DFT results

[r²SCAN+rVV10] Ba2SiS4 (P2_1/m): magnetic moment = 0.00 μB per atom
[r²SCAN+rVV10] Pd2Pt5Bi (I4/mmm): magnetic moment = 0.00 μB per atom
[optB86b-vdW] ZnSnBrF3 (R3m): magnetic moment = 0.00 μB per atom
[DFT-PBEsol] HfTl intermetallic (Cmcm): magnetic moment = 0.00 μB per atom
[DFT-r2SCAN] Ho5Zr3Ir2Al2 intermetallic (F-43m) (remark: 4f moments left out): magnetic moment = 0.24 μB per atom
[r²SCAN+rVV10] indium sulfide InS (I4/mcm): magnetic moment = 0.00 μB per atom
[DFT-r2SCAN] molybdenum nitride Mo13N18 (P-62m): magnetic moment = 0.00 μB per atom
[DFT-PBEsol] lithium nickel silicide LiNi2Si2 (I4/mmm): magnetic moment = 0.00 μB per atom
[DFT-r2SCAN] LaAg7Al5 intermetallic (Imm2): magnetic moment = 0.00 μB per atom
[r²SCAN+rVV10] sodium tin sulfide Na4SnS4 (P-42_1c): magnetic moment = 0.00 μB per atom
[DFT (LDA)] AcNiIrGa2 intermetallic (P4/nmm): magnetic moment = 0.00 μB per atom
[DFT-r2SCAN] calcium iridium nitride Ca3IrN (Pnma): magnetic moment = 0.00 μB per atom
[r²SCAN+rVV10] La2Th intermetallic (Immm): magnetic moment = 0.00 μB per atom
[DFT-r2SCAN] manganese iron tantalum nitride Mn3FeTa2N6 (P2_1): magnetic moment = 0.00 μB per atom
[DFT-r2SCAN] yttrium plutonium nitride YPuN2 (R-3m) (remark: the magnetic order is undecided): magnetic moment = 0.04 μB per atom
[DFT-r2SCAN] Sr2Hf3Te2 (I4/mmm): magnetic moment = 0.00 μB per atom
[DFT-HSE06] La2NH3 (Pn-3m): magnetic moment = 0.00 μB per atom
[DFT-r2SCAN] Ga7Se10 (R32): magnetic moment = 0.00 μB per atom
[r²SCAN+rVV10] Bi6CuHf6S19Cl5 (P2_1/m): magnetic moment = 0.00 μB per atom
[DFT-r2SCAN] magnesium molybdenum boride MgMo3B8 (Fmmm): magnetic moment = 0.00 μB per atom
[DFT-r2SCAN] Na2B5C2N3 (C2): magnetic moment = 0.00 μB per atom
[DFT-r2SCAN] GeSi2P3 (P4/m): magnetic moment = 0.00 μB per atom
[DFT-r2SCAN] FeIr4 intermetallic (I4/m): magnetic moment = 0.00 μB per atom
[r²SCANh] PbTi8Si15O48 (P1): magnetic moment = 0.00 μB per atom
[optB86b-vdW] copper niobium sulfide CuNbS2 (R3m): magnetic moment = 0.00 μB per atom
[DFT-r2SCAN] strontium calcium cadmium fluoride SrCaCdF6 (P-3m1): magnetic moment = 0.00 μB per atom
[DFT-r2SCAN] gallium niobium oxide Ga4NbO8 (C2/m): magnetic moment = 0.00 μB per atom
[r²SCAN+rVV10] gallium aluminum oxide GaAlO3 (Pna2_1): magnetic moment = 0.00 μB per atom
[DFT-HSE06] Mg4VO5 (I4/m): magnetic moment = 0.00 μB per atom
[DFT-r2SCAN] VCoRu3Al3 intermetallic (R-3m): magnetic moment = 0.00 μB per atom
[r²SCAN+U] potassium osmium oxide K2Os2O9 (P-1): magnetic moment = 0.00 μB per atom
[DFT-r2SCAN] TaRu8Rh19 intermetallic (P3m1): magnetic moment = 0.00 μB per atom